C_O with added H near the a-SiO2/a-InGaZnO4 interface, in the amorphous InGaZnO4, 2.5 Å away from interface 2 by TASK (remark: one site in one model; a metastable level in HSE06; includes a wider rearrangement of the stack; an unsure charge correction; the same calculation in HSE06 missed its lab check) -> transition level above valence band of amorphous InGaZnO4 (+4/+3) 1.02 eV